[r2SCAN meta-GGA] Zr4GaC2P (space group P-6m2), Hf_{Zr} defect (site 2 of 2), 6.25% Hf-doped: electronic density of states near the Fermi level (within about 0.4 eV) = 0.355 states/eV per atom
[HSE06 hybrid DFT] Cu2GeTe3 (010) surface (space group Imm2), 12.6 Å thick film (remark: doubtful: it includes the strain energy of another functional's geometry): E_surf = 0.3 J/m^2
[DFT (PBEsol)] Ti2Mo2Ru (110) surface (space group I4/mmm), 4.4 Å thick film: E_surf = 2.8 J/m^2
[r²SCAN+rVV10] VOF (space group P41212), neutral Vac_{V} defect, pure-element reservoirs, 24-atom supercell (remark: doubtful: it includes the strain energy of another functional's geometry): formation energy E_f = 4.2 eV